Simulation summary

- ferroelectric Pca2_1 Hf0.5Zr0.5O2(001) film sandwiched between W(110) electrodes under short-circuit conditions, 8 cation planes thick, ordered alloy, bcc W strained to fit the film, abrupt single-domain model, polarization counted from cubic fluorite, with Ti in place of the metal of the electrode's first plane at its top interface, polarized toward the top interface, planes counted from the interface that the polarization points away from: r2SCAN+rVV10 (remark: not checked against measurements) electronic density of states D(E_F) in cation layer 1 0.14 per eV per cation, electronic density of states D(E_F) in cation layer 2 0.0095 per eV per cation, electronic density of states D(E_F) in cation layer 3 0.00064 per eV per cation, electronic density of states D(E_F) in cation layer 4 0.00020 per eV per cation, electronic density of states D(E_F) in cation layer 5 0.0013 per eV per cation, electronic density of states D(E_F) in cation layer 6 0.019 per eV per cation